Computed values

- bare (001) surface of C54-TiSi$_2$, surface Ti atom (bonded to H and 8 Si, and to C and Mg of the adsorbate; level with the adsorbate-free surface's top heavy atom) beside intact adsorbed MgCp2, surface concentration Γ = 0.64 nm⁻²: r²SCAN+rVV10 (remark: the thin slab distorts; the surface is metastable, as it has a lower form; partly dissociated, with a bond stretched by over 18%) Ti–H bond length 2.20 angstrom, shortest Ti-Si bond distance 2.58 angstrom, maximum bond distance r$_{max}$(Ti–Si) 2.95 angstrom, Ti(surface)-C(adsorbate) bond distance 2.49 angstrom, Ti(surface)-Mg(adsorbate) bond distance 3.24 angstrom